PET-OMat-S (machine-learned potential) gives Co3Ir3W2 [Amm2, orthorhombic] a modulus of rigidity (Hill average) of 157.3 GPa, a polycrystalline Young's modulus (Hill) of 401.6 GPa, a Poisson's ratio (Hill) of 0.276, a longitudinal sound velocity vl (polycrystalline) of 5.408 km/s, a speed of sound (shear waves, polycrystal) of 3.008 km/s and a Debye characteristic temperature from elastic data of 420.1 K.

DFT (PBE) predicts that MgInAlO4 [R3m] (at 1.5 GPa) has a relative volume change of -0.939 %.

MACE-MPA-0 (machine-learned potential) gives CoNi4Si10 [I4/m] (+1% biaxial strain in the (001) plane) a strain-induced change in total energy of 1.509 meV/atom and a direction-averaged in-plane stress σip (positive for tension) of 1.803 GPa.

DFT (PBE) predicts that ZnHg3 [Fm-3m, cubic] has a density of states within about 0.2 eV of the Fermi energy of 0.302 states/eV per atom.